Within r²SCAN, hexagonal CuTlO2 [P6_3/mmc, no. 194] (remark: doubtful) is found to have a near-Fermi-level density of states (DOS, window half-width ≈ 0.2 eV) of 0.275 states/eV per atom.
rhombohedral In5Sn [R32, no. 155] (+1% biaxial strain in the (0001) plane) was studied in r2SCAN+rVV10+SOC (remark: doubtful: the k-mesh, or the interpolation on it, may be too coarse), where its near-Fermi-level density of states (DOS, window half-width ≈ 0.2 eV) equals 0.472 states/eV per atom.